First-principles data

1. CuInSe2 (R3m), (11-20) facet, 6.1 Å film: PET-OMat-S (machine-learned potential) γ_surf 0.3 J/m^2
2. Ga2SeS (Pmn2_1), (100) facet, 3.7 Å film: GGA-PBEsol γ_surf 0.3 J/m^2
3. LiCoO2 (P4/mmm), (110) surface, 8.3 Å film: GGA-PBE γ_surf 0.2 J/m^2
4. antifluorite K2O (Fm-3m), (110) facet, 11.2 Å film: PBE+D3(BJ) (remark: doubtful: it includes the strain energy of another functional's geometry) γ_surf 0.5 J/m^2
5. moncheite (PtTe2), (11-20) facet, 6.1 Å film: GGA-PBE γ_surf 0.6 J/m^2
6. InGaNSb (R3m), (11-20) facet, 3.9 Å film: GGA-PBEsol γ_surf 0.3 J/m^2
7. PdNiGe (P4/nmm), (001) facet, 6.2 Å film: GGA-PBE γ_surf 1.0 J/m^2
8. B20 MnSi (P2_13), (001) facet, 6.7 Å film: r²SCAN (remark: doubtful: it includes the strain energy of another functional's geometry) γ_surf 1.8 J/m^2
9. rock-salt HfN, (001) facet, 6.8 Å film: revPBE (remark: doubtful: it includes the strain energy of another functional's geometry) γ_surf 1.4 J/m^2
10. TiNiGeSi (Pmn2_1), (100) facet, 3.9 Å film: GGA-PBE γ_surf 1.2 J/m^2
11. PtAu (P-6m2), (11-20) facet, 7.0 Å film: MACE-MPA-0 (machine-learned potential) γ_surf 1.4 J/m^2
12. Si2CGe (Pmn2_1), (100) facet, 4.9 Å film: SevenNet-0 (machine-learned potential) γ_surf 0.8 J/m^2